Calculated properties

When MoSnS2Se2 (P-6m2) is calculated with r2SCAN+D3(BJ), the density of states within about 0.2 eV of the Fermi level is 0.293 states/eV per atom.
We ran WC on HfAuAl (P6_3/mmc) and found that its density of states within about 0.2 eV of the Fermi level is 0.809 states/eV per atom and its energy relative to the F-43m structure is -17.80 meV/atom.